First-principles data

amorphous In-Ga oxide (In:Ga = 1:5), O atom (bonded to 1 In and 2 Ga at 1.84 to 2.07 Å), defect-free, quenched sample 4
functional: HSE06 on r²SCAN geometries
remark: such values missed their lab check; a learned potential made the glass
¹⁷O NMR quadrupolar coupling parameter C_Q: 4.78 MHz

amorphous In-Ga oxide (In:Ga = 2:1), O atom (bonded to 4 In; 3.62 Å from the defect) at interstitial H (charge +1; as a hydroxyl; nearest metals Ga at 2.4 Å, In at 2.6 Å, Ga at 2.9 Å, In at 2.9 Å and In at 3.1 Å)
functional: r2SCAN
remark: such values missed their lab check; a learned potential made the glass
¹⁷O NMR quadrupolar coupling parameter C_Q: -2.49 MHz
asymmetry parameter η of the electric field gradient tensor: 0.57

a-InGaZnO (In:Ga:Zn = 2:1:3), O atom (bonded to 2 In and 1 Zn; 3.47 Å from the defect) at an O vacancy holding one H (charge -1; as H on metal; the missing O was bonded to 3 In; nearest metals In at 2.1 Å, In at 2.6 Å, In at 2.6 Å, Ga at 2.6 Å and Ga at 3.1 Å)
functional: HSE06 on r²SCAN geometries
remark: such values missed their lab check; a learned potential made the glass; the structure isn't a minimum in HSE06; it may ionize in a larger cell; metals trap two of the electrons, and in HSE06 such forms are almost never as stable as charge +1
¹⁷O NMR quadrupolar coupling parameter C_Q: 5.56 MHz

amorphous gallium zinc oxide with an atomic Ga:Zn ratio of 2:1, O atom (bonded to 1 Ga and 2 Zn; to 1 Ga and 3 Zn without the defect; 2.82 Å from the defect) at an O vacancy (charge 0; the missing O was bonded to 2 Ga and 1 Zn; nearest metals Zn at 1.5 Å, Ga at 1.6 Å, Ga at 1.8 Å, Ga at 3.1 Å and Ga at 3.3 Å)
functional: HSE06 on r²SCAN geometries
remark: such values missed their lab check; a learned potential made the glass
¹⁷O NMR quadrupolar coupling parameter C_Q: 4.44 MHz

amorphous In-Zn oxide (In:Zn = 2:1), O atom (bonded to 3 In and 1 Zn at 2.14 to 2.17 Å), defect-free, quenched sample 3
functional: HSE06 on r²SCAN geometries
remark: such values missed their lab check; a learned potential made the glass
¹⁷O NMR quadrupolar coupling parameter C_Q: 3.06 MHz

amorphous gallium zinc oxide with an atomic Ga:Zn ratio of 5:1, O atom (bonded to 2 Ga and 1 Zn at 1.80 to 2.06 Å), defect-free quenched configuration #4
functional: r2SCAN
remark: such values missed their lab check; a learned potential made the glass
¹⁷O NMR quadrupolar coupling parameter C_Q: 4.69 MHz
asymmetry parameter η of the electric field gradient tensor: 0.67

a-InGaZnO (In:Ga:Zn = 2:3:1), O atom (bonded to 2 In, 1 Ga and 1 Zn; 3.00 Å from the defect) at interstitial H (charge -1; as H on metal; nearest metals Ga at 1.9 Å, In at 1.9 Å, Ga at 3.0 Å, Ga at 3.2 Å and Ga at 3.3 Å)
functional: r2SCAN
remark: such values missed their lab check; a learned potential made the glass; usually not the lowest form at this charge
¹⁷O NMR quadrupolar coupling parameter C_Q: -4.85 MHz
asymmetry parameter η of the electric field gradient tensor: 0.58

a-InGaZnO (In:Ga:Zn = 1:4:1), O atom (bonded to 3 Ga; 3.80 Å from the defect) at an O vacancy holding two H (charge +2; as one H on metal and a hydroxyl; the missing O was bonded to 1 In, 1 Ga and 1 Zn; nearest metals Ga at 2.0 Å, In at 2.2 Å, Zn at 2.2 Å, Ga at 3.2 Å and Ga at 3.8 Å)
functional: HSE06 on r²SCAN geometries
remark: such values missed their lab check; a learned potential made the glass
¹⁷O NMR quadrupolar coupling parameter C_Q: 5.37 MHz